First-principles data

formula & space group & system & theory & remark & result \\
\hline
monoclinic CaMnGe$_{2}$O$_{6}$ & C2/c & - & r2SCAN+U+rVV10 & - & density 4.56 g/cm³; energy above competing phases -3 meV/atom \\
orthorhombic LiCuMnO$_{4}$ & Imma & (1 1 0) facet & r²SCAN & on (110), N next to Mn, H to O & energy of NH3's fragments side by side in r2SCAN -0.56 eV \\
MnSc24Se24S23 & P1 & - & HSE & - & computed band gap 1.04 eV \\
monoclinic Ag$_{3}$AuCd & P2$_{1}$/m & - & r²SCAN & - & volume 17.8 Å³/atom \\
tetragonal CaCu$_{6}$Ge$_{2}$ & P4/mmm & compare: mixture & RPBE against the same mixture relaxed again & - & energy in RPBE above the mixture of its competing phases 40 meV per atom \\
rhombohedral Bi$_{3}$ScO$_{6}$ & R$\bar{3}$ & Pt$_\text{Bi}$ & r2SCAN, against HSE06's band edges & - & defect's donor level, below the conduction-band bottom 2.27 eV; defect's acceptor level, above the valence-band top 1.19 eV; defect's deepest level, from the nearer band edge 1.54 eV \\
monoclinic Nb$_{2}$NiSi$_{2}$ & C2/m & - & r²SCAN & - & formation energy -0.74 eV/atom \\
tetragonal Rh$_{3}$SnB & I4/mcm & (1 0 1) facet & r²SCAN & - & work function 5.02 eV \\
Ag₂MgSiTe₄ & I4̄ & - & derived from a search for surface states (r2SCAN+rVV10) & a learned potential puts a cut that couldn't be used 0.07 J/m² lower & share of the crystal's semilocal gap that the face keeps 63 % \\
orthorhombic Hf$_{2}$NbTl & Cmcm & - & r²SCAN & - & mean surface energy of the equilibrium shape 1.677 J/m²; share of the equilibrium shape on its main form of face 31 %; flatness of the equilibrium shape 1.09; elongation of the equilibrium shape 1.12; sphericity of the equilibrium shape 0.94; formation energy of a 5 nm particle 0.272 eV per atom \\
monoclinic InGaSnTe & Cc & - & r2SCAN+rVV10 & - & shear modulus 21 GPa; Young's modulus 54 GPa \\
orthorhombic SrIn$_{2}$Se$_{2}$S$_{2}$ & Cccm & - & r2SCAN+rVV10 & - & magnetic moment 0.00 μB/atom \\